Q: What does r2SCAN shifted to the HSE06 gap give for RhZnCa₂O₆ (space group P2₁/c, monoclinic)?
A: The refractive index at 589 nm (at 8° from b) is 2.55, the refractive index at 589 nm (nearly perpendicular to the bc plane) is 2.82 and the refractive index at 589 nm (at 8° from c) is 2.89.

Q: What does r2SCAN+rVV10 shifted to the HSE06 gap give for PbHF₅ (space group C2/c, monoclinic)?
A: The refractive index at 589 nm (along b) is 1.56, the refractive index at 589 nm (at 10° from c) is 1.62 and the refractive index at 589 nm (at 45° from a) is 1.72.

Task: estimate the r2SCAN+rVV10 shifted to the HSE06 gap result for ZnCsO (space group Immm, orthorhombic).
Answer: refractive index at 589 nm (along a) 2.06, refractive index at 589 nm (along b) 1.90 and refractive index at 589 nm (along c) 1.98

Q: What does r2SCAN shifted to the HSE06 gap give for EuRbO₂ (space group R3̄m, rhombohedral)?
A: The refractive index at 589 nm (across c) is 1.92 and the refractive index at 589 nm (along c) is 1.78.

Task: estimate the r2SCAN shifted to the HSE06 gap result for Cu₃AgO₄ (space group P4₂/m, tetragonal).
Answer: refractive index at 589 nm (across c) 3.36 and refractive index at 589 nm (along c) 3.02

Q: What does r2SCAN+rVV10 shifted to the HSE06 gap give for In₈Te₁₂S₃ (space group C2/c, monoclinic)?
A: The refractive index at 589 nm (at 19° from a) is 2.67, the refractive index at 589 nm (at 20° from c) is 3.38 and the refractive index at 589 nm (along b) is 4.73.

Q: What does r2SCAN+rVV10 shifted to the HSE06 gap give for SnGa₂BaS₆ (space group C2/c, monoclinic)?
A: The refractive index at 589 nm (at 46° from a) is 2.69, the refractive index at 589 nm (along b) is 2.70 and the refractive index at 589 nm (at 28° from c) is 2.83.

Q: What does r2SCAN shifted to the HSE06 gap give for CaIn2TiO6 (space group R3)?
A: The refractive index at 589 nm (across c) is 2.14 and the refractive index at 589 nm (along c) is 2.08.